DFT results

Compound  Symmetry  System  Method  Remark  Result
InAl5N3P3  P3m1  neutral P vacancy (next to 1 Al and 3 In), 48-atom cell, from the pure elements  HSE06  doubtful: it includes the strain energy of another functional's geometry  formation energy -0.7 eV
ScAsSe  Pnma  (001) surface, 9.0 Å film  PBEsol  -  electron affinity 4.3 eV
Al<sub>4</sub>GaInSbAs<sub>5</sub>  Cm, #8  -  r2SCAN+D3(BJ)  doubtful: it includes the strain energy of another functional's geometry  formation energy -0.4 eV/atom
Mg5Ni  P-62m  Pt substituting for Ni, 1 in 6  PBEsol  -  substitution energy -2.0 eV